YNi2Rh3 (P6/mmm); r2SCAN; width of hyperbolic range 0.00 eV; mean interband ε2 from 800 to 2500 nm 57
Pt-Bi compound PtBi3 (P21/m, no. 11); r²SCAN+rVV10; width of hyperbolic range 0.00 eV; mean interband ε2 from 800 to 2500 nm 45
Y-Ni-Cu-Zn compound YNiCu2Zn (Imm2, no. 44); r2SCAN; width of hyperbolic range 0.00 eV; mean interband ε2 from 800 to 2500 nm 45
LaAl2Ge2 (lanthanum aluminum germanide) (P-3m1, no. 164); r2SCAN; width of hyperbolic range 0.33 eV; mean interband ε2 from 800 to 2500 nm 13
Sc-Zr-Zn compound ScZr2Zn6 (P6/mmm, no. 191); r2SCAN; width of hyperbolic range 0.00 eV; mean interband ε2 from 800 to 2500 nm 26
La4RhSb (C2/c); r2SCAN; width of hyperbolic range 0.00 eV; mean interband ε2 from 800 to 2500 nm 41
Ca-Ag-Al compound Ca5Ag4Al (P4/mmm, no. 123); r2SCAN; width of hyperbolic range 0.00 eV; mean interband ε2 from 800 to 2500 nm 17
Ca-Pd-In compound CaPd2In2 (P4/nmm, no. 129); r2SCAN; width of hyperbolic range 0.00 eV; mean interband ε2 from 800 to 2500 nm 41